HSE06-D3//r2SCAN+rVV10 gives NbCl5 adsorbed on Si0.5Ge0.5(100)-(2×1), with one H on each dimer atom (coverage 0.82 per nm², intact) (remark: not checked against measurements; one random arrangement of the alloy) an adsorption energy (negative if bound) of -1.02 eV.
RPBE-D3//r2SCAN+rVV10 predicts that MeSO3H adsorbed on amorphous Si2N2O with 1.7 NH2, 3.4 OH and 3.4 NH per nm² (coverage 0.85 per nm², intact) (remark: not checked against measurements; one small patch, and a learned potential made the glass; the surface is metastable, as it has a lower form; at best metastable, as a reacted form is lower in r2SCAN+rVV10) has an adsorption energy (negative if bound) of -0.99 eV.